Relaxed structures from a DFT study of atomic Cl adsorbed on Si-terminated IrSi(011) (axes b < a < c) precovered with 19.1 Ir per nm²

They can include metastable forms and reference structures, such as a clean host or a free molecule. Learned potentials proposed many of the starting structures, and made any amorphous part.

A slab (ClIr78Si48), relaxed in rev-vdW-DF2 with the first 48 atoms held:
127
Lattice="13.176 0 0 -5.5698 11.9409 0 0 0 25" pbc="T T F"
Si 6.923 2.416 6
Si -0.296 2.818 6
Si 2.237 5.401 6
Si 8.194 5.803 6
Si -2.449 8.386 6
Si 3.507 8.788 6
Si 6.04 11.371 6
Si -1.179 11.774 6
Ir 0.398 0.6 6.788
Ir 4.62 2.107 6.788
Ir 8.888 3.585 6.788
Ir -0.066 5.092 6.788
Ir 4.201 6.571 6.788
Ir 8.423 8.078 6.788
Ir -0.485 9.556 6.788
Ir 3.737 11.063 6.788
Ir 6.696 0.194 7.05
Ir 10.963 1.672 7.05
Ir 2.009 3.179 7.05
Ir 6.277 4.657 7.05
Ir -2.677 6.164 7.05
Ir 1.59 7.643 7.05
Ir 5.812 9.15 7.05
Ir -3.096 10.628 7.05
Si 2.703 0.961 7.837
Si 8.66 1.364 7.837
Si 11.193 3.947 7.837
Si 3.973 4.349 7.837
Si 6.506 6.932 7.837
Si -0.713 7.334 7.837
Si 1.82 9.917 7.837
Si 7.777 10.319 7.837
Si 12.434 0.724 8.916
Si 5.215 1.126 8.916
Si 7.747 3.709 8.916
Si 0.528 4.111 8.916
Si 3.061 6.694 8.916
Si 9.018 7.096 8.916
Si -1.625 9.68 8.916
Si 4.331 10.082 8.916
Ir 10.131 0.415 9.704
Ir 1.222 1.894 9.704
Ir 5.444 3.401 9.704
Ir 9.712 4.879 9.704
Ir 0.758 6.386 9.704
Ir 5.025 7.864 9.704
Ir -3.929 9.371 9.704
Ir 0.339 10.849 9.704
Ir 7.537 1.531 9.911
Ir 7.105 5.955 9.941
Ir -1.852 7.494 9.905
Ir -1.363 3.003 10.022
Ir 2.865 4.508 9.999
Ir 2.432 8.964 10.02
Ir 6.665 10.466 10.048
Ir -2.266 11.919 9.966
Si -1.239 5.339 10.728
Si 2.598 11.28 10.691
Si 3.518 2.265 10.768
Si 9.499 2.67 10.756
Si 4.859 5.638 10.781
Si 0.096 8.626 10.793
Si -4.491 11.579 10.808
Si 7.319 8.217 10.853
Si 8.582 5.073 11.743
Si 0.105 1.974 11.809
Si 6.063 2.541 11.822
Si 1.338 5.359 11.803
Si 3.936 7.981 11.816
Si -0.813 10.974 11.786
Si 5.124 11.307 11.821
Si -3.315 8.546 11.876
Ir 6.741 0.313 12.467
Ir 10.889 1.641 12.532
Ir 1.52 7.615 12.544
Ir 2.08 3.209 12.617
Ir -2.572 6.374 12.595
Ir -0.604 4.162 12.665
Ir 6.3 4.833 12.659
Ir 3.141 10.137 12.701
Ir 8.255 2.773 12.758
Ir 3.588 5.774 12.808
Ir 5.851 9.204 12.755
Ir -3.076 10.817 12.767
Ir 7.373 11.704 12.789
Ir 4.22 1.362 12.868
Ir -1.086 8.806 12.885
Ir 8.018 7.356 12.971
Si 8.864 0.559 13.622
Si 4.368 3.608 13.681
Si -0.438 6.531 13.668
Si 8.171 9.587 13.772
Si 10.639 3.59 13.942
Si 1.141 9.582 13.938
Si 2.111 0.951 13.986
Si 5.841 6.865 13.967
Ir 8.816 4.977 14.111
Ir -0.588 11.118 14.282
Ir 0.014 2.048 14.357
Ir 3.769 8.064 14.378
Ir 10.954 0.517 14.998
Ir 6.241 1.594 14.977
Ir 1.728 6.4 14.99
Ir 2.085 3.866 15.226
Ir -0.317 4.619 15.238
Ir -2.733 8.063 15.235
Ir 3.435 10.648 15.251
Ir 6.454 4.258 15.375
Ir 5.821 9.832 15.398
Ir 4.157 5.539 15.507
Ir -3.003 10.782 15.529
Ir 7.69 11.555 15.536
Ir 8.62 1.372 15.852
Ir 4.328 2.965 15.928
Ir 8.195 6.55 15.936
Ir -0.514 7.136 15.99
Ir 1.626 8.786 16.02
Ir 8.254 9.112 16.04
Ir 10.927 2.847 16.059
Ir 10.575 5.498 16.063
Ir 1.852 1.52 16.243
Ir 5.867 7.431 16.192
Ir 1.185 11.332 16.249
Ir -0.847 9.632 16.409
Ir 4.391 0.428 16.468
Ir 8.62 3.933 16.501
Cl 2.927 0.949 18.303

A slab (ClIr78Si48), relaxed in rev-vdW-DF2 with the first 48 atoms held:
127
Lattice="13.176 0 0 -5.5698 11.9409 0 0 0 25" pbc="T T F"
Si 6.923 2.416 6
Si -0.296 2.818 6
Si 2.237 5.401 6
Si 8.194 5.803 6
Si -2.449 8.386 6
Si 3.507 8.788 6
Si 6.04 11.371 6
Si -1.179 11.774 6
Ir 0.398 0.6 6.788
Ir 4.62 2.107 6.788
Ir 8.888 3.585 6.788
Ir -0.066 5.092 6.788
Ir 4.201 6.571 6.788
Ir 8.423 8.078 6.788
Ir -0.485 9.556 6.788
Ir 3.737 11.063 6.788
Ir 6.696 0.194 7.05
Ir 10.963 1.672 7.05
Ir 2.009 3.179 7.05
Ir 6.277 4.657 7.05
Ir -2.677 6.164 7.05
Ir 1.59 7.643 7.05
Ir 5.812 9.15 7.05
Ir -3.096 10.628 7.05
Si 2.703 0.961 7.837
Si 8.66 1.364 7.837
Si 11.193 3.947 7.837
Si 3.973 4.349 7.837
Si 6.506 6.932 7.837
Si -0.713 7.334 7.837
Si 1.82 9.917 7.837
Si 7.777 10.319 7.837
Si 12.434 0.724 8.916
Si 5.215 1.126 8.916
Si 7.747 3.709 8.916
Si 0.528 4.111 8.916
Si 3.061 6.694 8.916
Si 9.018 7.096 8.916
Si -1.625 9.68 8.916
Si 4.331 10.082 8.916
Ir 10.131 0.415 9.704
Ir 1.222 1.894 9.704
Ir 5.444 3.401 9.704
Ir 9.712 4.879 9.704
Ir 0.758 6.386 9.704
Ir 5.025 7.864 9.704
Ir -3.929 9.371 9.704
Ir 0.339 10.849 9.704
Ir 7.522 1.527 9.91
Ir -1.836 7.497 9.917
Ir -2.273 11.924 9.94
Ir -1.369 2.99 10.026
Ir 7.108 5.938 9.975
Ir 2.433 8.974 10.028
Ir 6.668 10.482 9.965
Ir 2.859 4.493 10.055
Si -1.206 5.308 10.698
Si 7.341 8.233 10.715
Si 2.565 11.311 10.729
Si 9.476 2.648 10.801
Si 4.886 5.593 10.805
Si 0.123 8.639 10.766
Si -4.529 11.61 10.778
Si 3.514 2.245 10.861
Si -0.799 11.046 11.734
Si 0.139 2.002 11.826
Si 8.557 4.983 11.796
Si 1.319 5.34 11.828
Si 3.875 7.951 11.806
Si -3.311 8.494 11.813
Si 5.139 11.345 11.794
Si 6.051 2.585 11.882
Ir -2.64 6.26 12.487
Ir 5.892 9.149 12.491
Ir 6.794 0.407 12.603
Ir 10.901 1.643 12.572
Ir 1.503 7.609 12.558
Ir -3.082 10.793 12.646
Ir -0.66 4.157 12.701
Ir 3.203 10.14 12.669
Ir 2.055 3.242 12.768
Ir 6.312 4.831 12.849
Ir 3.597 5.755 12.795
Ir 8.025 7.332 12.822
Ir -1.131 8.728 12.756
Ir 7.389 11.73 12.821
Ir 8.291 2.827 12.899
Ir 4.212 1.386 12.986
Si -0.519 6.52 13.641
Si 8.946 0.551 13.671
Si 5.767 7.013 13.716
Si 8.178 9.549 13.696
Si 4.359 3.622 13.796
Si 10.482 3.652 13.917
Si 2.043 0.87 13.99
Si 1.29 9.585 13.984
Ir -0.577 10.928 14.088
Ir 8.742 5.177 14.312
Ir -0.03 2.074 14.381
Ir 3.661 8.036 14.428
Ir 11.104 0.404 15.015
Ir 1.559 6.459 15.023
Ir -3.218 7.514 15.011
Ir 5.875 9.775 15.073
Ir 6.644 2.058 15.204
Ir -0.37 4.638 15.259
Ir -2.954 10.14 15.335
Ir 3.5 10.592 15.271
Ir 2.019 3.829 15.428
Ir 3.885 5.557 15.539
Ir -5.207 11.482 15.51
Ir 6.39 4.856 15.626
Ir 4.343 0.576 15.898
Ir -0.782 7.327 15.861
Ir 8.852 1.151 15.996
Ir 10.974 2.818 15.987
Ir 5.812 7.384 15.96
Ir 8.053 8.906 15.973
Ir 1.164 11.466 16.026
Ir 4.491 3.14 16.055
Ir 1.512 8.795 16.096
Ir 2.033 1.436 16.219
Ir 10.584 5.369 16.241
Ir 8.522 3.653 16.417
Ir -0.789 9.896 16.474
Ir 8.188 6.343 16.688
Cl 7.672 6.676 18.862

A slab (ClIr78Si48), relaxed in rev-vdW-DF2 with the first 48 atoms held:
127
Lattice="13.176 0 0 -5.5698 11.9409 0 0 0 25" pbc="T T F"
Si 6.923 2.416 6
Si -0.296 2.818 6
Si 2.237 5.401 6
Si 8.194 5.803 6
Si -2.449 8.386 6
Si 3.507 8.788 6
Si 6.04 11.371 6
Si -1.179 11.774 6
Ir 0.398 0.6 6.788
Ir 4.62 2.107 6.788
Ir 8.888 3.585 6.788
Ir -0.066 5.092 6.788
Ir 4.201 6.571 6.788
Ir 8.423 8.078 6.788
Ir -0.485 9.556 6.788
Ir 3.737 11.063 6.788
Ir 6.696 0.194 7.05
Ir 10.963 1.672 7.05
Ir 2.009 3.179 7.05
Ir 6.277 4.657 7.05
Ir -2.677 6.164 7.05
Ir 1.59 7.643 7.05
Ir 5.812 9.15 7.05
Ir -3.096 10.628 7.05
Si 2.703 0.961 7.837
Si 8.66 1.364 7.837
Si 11.193 3.947 7.837
Si 3.973 4.349 7.837
Si 6.506 6.932 7.837
Si -0.713 7.334 7.837
Si 1.82 9.917 7.837
Si 7.777 10.319 7.837
Si 12.434 0.724 8.916
Si 5.215 1.126 8.916
Si 7.747 3.709 8.916
Si 0.528 4.111 8.916
Si 3.061 6.694 8.916
Si 9.018 7.096 8.916
Si -1.625 9.68 8.916
Si 4.331 10.082 8.916
Ir 10.131 0.415 9.704
Ir 1.222 1.894 9.704
Ir 5.444 3.401 9.704
Ir 9.712 4.879 9.704
Ir 0.758 6.386 9.704
Ir 5.025 7.864 9.704
Ir -3.929 9.371 9.704
Ir 0.339 10.849 9.704
Ir 7.524 1.529 9.914
Ir -1.84 7.502 9.907
Ir -1.37 2.994 10.021
Ir 2.863 4.495 10.043
Ir 7.107 5.951 9.977
Ir 2.437 8.973 10.016
Ir 6.669 10.483 10.01
Ir -2.269 11.915 9.952
Si -1.212 5.314 10.696
Si 2.563 11.31 10.721
Si 3.522 2.246 10.839
Si 9.48 2.655 10.791
Si 4.879 5.607 10.805
Si 7.329 8.245 10.768
Si 0.12 8.64 10.751
Si -4.495 11.592 10.793
Si 0.127 2.003 11.812
Si 8.56 5.016 11.777
Si 1.321 5.332 11.816
Si 3.905 7.958 11.804
Si -3.307 8.551 11.838
Si -0.79 11.042 11.767
Si 5.135 11.336 11.807
Si 6.056 2.576 11.877
Ir -2.628 6.306 12.477
Ir 1.514 7.596 12.515
Ir 6.781 0.381 12.61
Ir 10.895 1.643 12.559
Ir 5.885 9.185 12.618
Ir 2.063 3.232 12.74
Ir -0.655 4.162 12.691
Ir 3.182 10.137 12.658
Ir 6.314 4.852 12.802
Ir 3.589 5.746 12.799
Ir -1.099 8.743 12.768
Ir -3.037 10.812 12.779
Ir 7.414 11.737 12.796
Ir 8.274 2.82 12.86
Ir 8.037 7.364 12.865
Ir 4.227 1.39 12.95
Si -0.506 6.511 13.608
Si 8.914 0.567 13.669
Si 4.368 3.619 13.773
Si 5.82 6.991 13.819
Si 8.207 9.59 13.776
Si 2.017 0.966 13.883
Si 1.21 9.567 13.887
Si 10.54 3.611 13.95
Ir 8.773 5.102 14.239
Ir -0.608 10.946 14.181
Ir -0.076 2.077 14.389
Ir 3.7 8.03 14.364
Ir 11.054 0.432 14.992
Ir 1.565 6.459 14.992
Ir -3.168 7.603 15.003
Ir 6.599 2.043 15.243
Ir 5.809 9.773 15.231
Ir 3.442 10.596 15.225
Ir -0.401 4.672 15.261
Ir 1.959 3.774 15.395
Ir 6.312 4.783 15.533
Ir -2.969 10.357 15.467
Ir 7.811 11.448 15.515
Ir 3.838 5.553 15.554
Ir -0.77 7.328 15.83
Ir 4.442 0.591 16.007
Ir 8.843 1.178 16.001
Ir 10.953 2.813 16.043
Ir 4.405 3.125 16.038
Ir 1.506 8.811 16.008
Ir 8.043 8.903 16.022
Ir 2.033 1.313 16.131
Ir 5.772 7.363 16.079
Ir 1.208 11.456 16.126
Ir 10.532 5.368 16.262
Ir 8.146 6.355 16.346
Ir 8.48 3.678 16.409
Ir -0.709 9.873 16.636
Cl -2.603 9.896 17.974

A slab (ClIr78Si48), relaxed in rev-vdW-DF2 with the first 48 atoms held:
127
Lattice="13.176 0 0 -5.5698 11.9409 0 0 0 25" pbc="T T F"
Si 6.923 2.416 6
Si -0.296 2.818 6
Si 2.237 5.401 6
Si 8.194 5.803 6
Si -2.449 8.386 6
Si 3.507 8.788 6
Si 6.04 11.371 6
Si -1.179 11.774 6
Ir 0.398 0.6 6.788
Ir 4.62 2.107 6.788
Ir 8.888 3.585 6.788
Ir -0.066 5.092 6.788
Ir 4.201 6.571 6.788
Ir 8.423 8.078 6.788
Ir -0.485 9.556 6.788
Ir 3.737 11.063 6.788
Ir 6.696 0.194 7.05
Ir 10.963 1.672 7.05
Ir 2.009 3.179 7.05
Ir 6.277 4.657 7.05
Ir -2.677 6.164 7.05
Ir 1.59 7.643 7.05
Ir 5.812 9.15 7.05
Ir -3.096 10.628 7.05
Si 2.703 0.961 7.837
Si 8.66 1.364 7.837
Si 11.193 3.947 7.837
Si 3.973 4.349 7.837
Si 6.506 6.932 7.837
Si -0.713 7.334 7.837
Si 1.82 9.917 7.837
Si 7.777 10.319 7.837
Si 12.434 0.724 8.916
Si 5.215 1.126 8.916
Si 7.747 3.709 8.916
Si 0.528 4.111 8.916
Si 3.061 6.694 8.916
Si 9.018 7.096 8.916
Si -1.625 9.68 8.916
Si 4.331 10.082 8.916
Ir 10.131 0.415 9.704
Ir 1.222 1.894 9.704
Ir 5.444 3.401 9.704
Ir 9.712 4.879 9.704
Ir 0.758 6.386 9.704
Ir 5.025 7.864 9.704
Ir -3.929 9.371 9.704
Ir 0.339 10.849 9.704
Ir 7.52 1.52 9.906
Ir -1.837 7.499 9.908
Ir -2.27 11.922 9.941
Ir -1.38 2.979 10.024
Ir 2.859 4.49 10.043
Ir 7.109 5.947 9.969
Ir 2.435 8.972 10.016
Ir 6.667 10.483 9.985
Si -1.196 5.295 10.672
Si 7.329 8.241 10.735
Si 0.117 8.65 10.746
Si 2.564 11.312 10.728
Si 9.457 2.649 10.832
Si 4.876 5.607 10.785
Si -4.52 11.603 10.788
Si 3.526 2.238 10.851
Si 0.116 1.983 11.814
Si 8.55 4.995 11.806
Si 1.31 5.313 11.816
Si 3.879 7.949 11.802
Si -3.323 8.516 11.817
Si -0.783 11.04 11.752
Si 5.139 11.361 11.808
Si 6.075 2.573 11.876
Ir -2.638 6.244 12.427
Ir 1.482 7.593 12.511
Ir 5.888 9.171 12.548
Ir 6.819 0.417 12.625
Ir 10.884 1.659 12.613
Ir 2.056 3.203 12.735
Ir -0.651 4.131 12.678
Ir -1.138 8.732 12.745
Ir 3.199 10.129 12.655
Ir -3.074 10.809 12.663
Ir 6.297 4.843 12.773
Ir 3.567 5.734 12.766
Ir 8.034 7.344 12.83
Ir 7.391 11.746 12.832
Ir 4.236 1.375 12.97
Ir 8.287 2.867 12.951
Si -0.524 6.502 13.602
Si 8.955 0.56 13.698
Si 5.797 6.993 13.736
Si 8.15 9.566 13.724
Si 4.351 3.618 13.767
Si 2.035 0.906 13.925
Si 1.273 9.548 13.939
Si 10.517 3.707 13.953
Ir -0.554 10.927 14.126
Ir 8.786 5.237 14.35
Ir -0.052 2.054 14.405
Ir 3.69 7.993 14.374
Ir -2.981 7.618 14.797
Ir 11.121 0.389 15.047
Ir 1.558 6.417 14.971
Ir 6.609 2.013 15.232
Ir 5.898 9.7 15.217
Ir 3.526 10.552 15.22
Ir -0.462 4.672 15.257
Ir 1.944 3.776 15.383
Ir -2.919 10.196 15.371
Ir 6.3 4.729 15.471
Ir 3.841 5.512 15.527
Ir -5.246 11.334 15.527
Ir -0.694 7.323 15.856
Ir 8.172 8.709 15.934
Ir 4.406 0.502 15.99
Ir 8.856 1.099 16.023
Ir 10.956 2.821 16.007
Ir 4.381 3.056 16.019
Ir 5.836 7.305 15.998
Ir 1.562 8.757 16.044
Ir 1.228 11.393 16.075
Ir 2.047 1.349 16.161
Ir 8.455 3.595 16.307
Ir 10.529 5.469 16.332
Ir -0.741 9.857 16.526
Ir 7.964 6.151 16.769
Cl 9.664 6.436 18.363

A slab (ClIr78Si48), relaxed in rev-vdW-DF2 with the first 48 atoms held:
127
Lattice="13.176 0 0 -5.5698 11.9409 0 0 0 25" pbc="T T F"
Si 6.923 2.416 6
Si -0.296 2.818 6
Si 2.237 5.401 6
Si 8.194 5.803 6
Si -2.449 8.386 6
Si 3.507 8.788 6
Si 6.04 11.371 6
Si -1.179 11.774 6
Ir 0.398 0.6 6.788
Ir 4.62 2.107 6.788
Ir 8.888 3.585 6.788
Ir -0.066 5.092 6.788
Ir 4.201 6.571 6.788
Ir 8.423 8.078 6.788
Ir -0.485 9.556 6.788
Ir 3.737 11.063 6.788
Ir 6.696 0.194 7.05
Ir 10.963 1.672 7.05
Ir 2.009 3.179 7.05
Ir 6.277 4.657 7.05
Ir -2.677 6.164 7.05
Ir 1.59 7.643 7.05
Ir 5.812 9.15 7.05
Ir -3.096 10.628 7.05
Si 2.703 0.961 7.837
Si 8.66 1.364 7.837
Si 11.193 3.947 7.837
Si 3.973 4.349 7.837
Si 6.506 6.932 7.837
Si -0.713 7.334 7.837
Si 1.82 9.917 7.837
Si 7.777 10.319 7.837
Si 12.434 0.724 8.916
Si 5.215 1.126 8.916
Si 7.747 3.709 8.916
Si 0.528 4.111 8.916
Si 3.061 6.694 8.916
Si 9.018 7.096 8.916
Si -1.625 9.68 8.916
Si 4.331 10.082 8.916
Ir 10.131 0.415 9.704
Ir 1.222 1.894 9.704
Ir 5.444 3.401 9.704
Ir 9.712 4.879 9.704
Ir 0.758 6.386 9.704
Ir 5.025 7.864 9.704
Ir -3.929 9.371 9.704
Ir 0.339 10.849 9.704
Ir 7.533 1.538 9.912
Ir -1.839 7.503 9.905
Ir -1.358 3.009 10.042
Ir 2.865 4.495 10.009
Ir 7.099 5.94 9.954
Ir 2.435 8.985 10.037
Ir 6.669 10.467 9.959
Ir -2.286 11.914 9.952
Si -1.223 5.34 10.731
Si 2.575 11.321 10.729
Si 3.515 2.25 10.842
Si 9.498 2.66 10.801
Si 4.855 5.622 10.826
Si 7.342 8.226 10.774
Si 0.116 8.64 10.789
Si -4.548 11.596 10.857
Si -0.795 11.065 11.734
Si 8.591 5.053 11.755
Si 1.362 5.401 11.828
Si 3.908 7.992 11.812
Si -3.282 8.577 11.846
Si 5.185 11.382 11.816
Si 0.152 2 11.852
Si 6.072 2.613 11.868
Ir 6.809 0.417 12.582
Ir 10.925 1.684 12.59
Ir -2.56 6.36 12.559
Ir 1.528 7.664 12.583
Ir 5.889 9.207 12.551
Ir 2.09 3.281 12.698
Ir -0.599 4.186 12.689
Ir 3.21 10.177 12.679
Ir 8.269 2.845 12.842
Ir 6.327 4.904 12.78
Ir -1.114 8.807 12.815
Ir -3.056 10.874 12.754
Ir 3.622 5.817 12.88
Ir 8.062 7.408 12.881
Ir 4.242 1.449 12.968
Ir 7.43 11.761 12.985
Si 8.908 0.631 13.706
Si -0.489 6.625 13.717
Si 4.409 3.672 13.781
Si 8.276 9.582 13.77
Si 5.882 7.037 13.881
Si 10.614 3.681 13.963
Si 1.277 9.658 13.981
Si 2.135 1.016 14.121
Ir -0.573 11.05 14.102
Ir 8.807 5.112 14.154
Ir 0.085 2.168 14.416
Ir 3.828 8.135 14.387
Ir 11.088 0.592 15.03
Ir 1.709 6.547 15.025
Ir 6.091 10.008 15.116
Ir -0.237 4.728 15.216
Ir 3.619 10.678 15.235
Ir 6.755 2.235 15.29
Ir 2.192 3.988 15.318
Ir -2.656 8.194 15.321
Ir 6.46 5.01 15.526
Ir -2.958 10.897 15.488
Ir 4.03 5.77 15.688
Ir -5.38 11.794 15.903
Ir 4.612 0.745 15.983
Ir 1.268 11.469 15.978
Ir 8.899 1.276 16.061
Ir 11.077 2.936 16.068
Ir 4.574 3.278 16.064
Ir -2.538 5.5 16.065
Ir 8.404 6.696 16.078
Ir -0.48 7.259 16.069
Ir 5.994 7.624 16.098
Ir 1.697 8.9 16.09
Ir 8.325 9.21 16.083
Ir 2.31 1.721 16.381
Ir 8.604 3.847 16.41
Ir -0.771 9.827 16.358
Cl 0.748 0.833 17.946

A slab (Ir78Si48), relaxed in rev-vdW-DF2 with the first 48 atoms held:
126
Lattice="13.176 0 0 -5.5698 11.9409 0 0 0 25" pbc="T T F"
Si 6.923 2.416 6
Si -0.296 2.818 6
Si 2.237 5.401 6
Si 8.194 5.803 6
Si -2.449 8.386 6
Si 3.507 8.788 6
Si 6.04 11.371 6
Si -1.179 11.774 6
Ir 0.398 0.6 6.788
Ir 4.62 2.107 6.788
Ir 8.888 3.585 6.788
Ir -0.066 5.092 6.788
Ir 4.201 6.571 6.788
Ir 8.423 8.078 6.788
Ir -0.485 9.556 6.788
Ir 3.737 11.063 6.788
Ir 6.696 0.194 7.05
Ir 10.963 1.672 7.05
Ir 2.009 3.179 7.05
Ir 6.277 4.657 7.05
Ir -2.677 6.164 7.05
Ir 1.59 7.643 7.05
Ir 5.812 9.15 7.05
Ir -3.096 10.628 7.05
Si 2.703 0.961 7.837
Si 8.66 1.364 7.837
Si 11.193 3.947 7.837
Si 3.973 4.349 7.837
Si 6.506 6.932 7.837
Si -0.713 7.334 7.837
Si 1.82 9.917 7.837
Si 7.777 10.319 7.837
Si 12.434 0.724 8.916
Si 5.215 1.126 8.916
Si 7.747 3.709 8.916
Si 0.528 4.111 8.916
Si 3.061 6.694 8.916
Si 9.018 7.096 8.916
Si -1.625 9.68 8.916
Si 4.331 10.082 8.916
Ir 10.131 0.415 9.704
Ir 1.222 1.894 9.704
Ir 5.444 3.401 9.704
Ir 9.712 4.879 9.704
Ir 0.758 6.386 9.704
Ir 5.025 7.864 9.704
Ir -3.929 9.371 9.704
Ir 0.339 10.849 9.704
Ir 7.535 1.537 9.912
Ir -1.838 7.508 9.912
Ir -1.362 3.017 10.042
Ir 2.866 4.497 9.99
Ir 7.097 5.946 9.955
Ir 2.442 8.987 10.043
Ir 6.671 10.471 10.001
Ir -2.274 11.917 9.953
Si -1.229 5.351 10.737
Si 2.574 11.321 10.738
Si 3.535 2.256 10.816
Si 9.494 2.667 10.801
Si 4.849 5.626 10.835
Si 7.338 8.226 10.818
Si 0.123 8.636 10.803
Si -4.517 11.598 10.829
Si 0.137 2.041 11.823
Si 8.601 5.088 11.756
Si 1.378 5.424 11.824
Si 3.943 8.009 11.826
Si -0.77 11.058 11.755
Si 5.175 11.392 11.824
Si 6.094 2.626 11.864
Si -3.279 8.596 11.863
Ir 6.819 0.425 12.59
Ir 10.922 1.7 12.601
Ir -2.554 6.394 12.589
Ir 1.552 7.672 12.607
Ir 2.11 3.283 12.651
Ir -0.59 4.213 12.692
Ir 5.911 9.249 12.654
Ir 3.213 10.183 12.693
Ir 8.281 2.854 12.846
Ir 6.341 4.912 12.784
Ir -1.092 8.824 12.845
Ir -3.032 10.884 12.777
Ir 4.268 1.457 12.934
Ir 3.65 5.836 12.91
Ir 8.073 7.429 12.935
Ir 7.446 11.801 12.891
Si 8.912 0.651 13.722
Si -0.459 6.621 13.72
Si 4.426 3.666 13.777
Si 8.229 9.64 13.78
Si 2.074 1.065 13.908
Si 5.876 7.037 13.907
Si 10.638 3.688 13.982
Si 1.269 9.661 13.989
Ir 8.818 5.109 14.15
Ir -0.555 11.076 14.148
Ir 0.017 2.171 14.409
Ir 3.819 8.145 14.421
Ir 11.085 0.565 15.047
Ir 1.716 6.534 15.054
Ir -0.237 4.726 15.241
Ir 3.561 10.701 15.247
Ir 6.729 2.189 15.294
Ir 2.193 3.95 15.267
Ir -2.647 8.162 15.298
Ir 5.992 9.922 15.262
Ir 6.45 4.978 15.519
Ir -2.923 10.946 15.512
Ir 4.022 5.748 15.732
Ir -5.352 11.715 15.707
Ir 4.594 0.735 16.054
Ir 8.894 1.281 16.083
Ir 11.053 2.925 16.091
Ir 4.563 3.269 16.064
Ir -2.548 5.487 16.077
Ir 8.403 6.7 16.063
Ir -0.48 7.248 16.082
Ir 1.681 8.896 16.098
Ir 8.358 9.234 16.067
Ir 1.247 11.461 16.079
Ir 2.172 1.585 16.153
Ir 5.981 7.559 16.151
Ir 8.588 3.845 16.404
Ir -0.789 9.808 16.402
